Computed values

Within r²SCAN, B₆KO₂Sc₄ (P3̄m1, #164) is found to have a share of the equilibrium shape on its main form of face of 75 % and an elongation of the equilibrium shape of 1.

Ag₂Ca₅Sb (I4/mcm, #140) was studied in r2SCAN+rVV10, where its magnetic moment equals 0.06 μB per atom.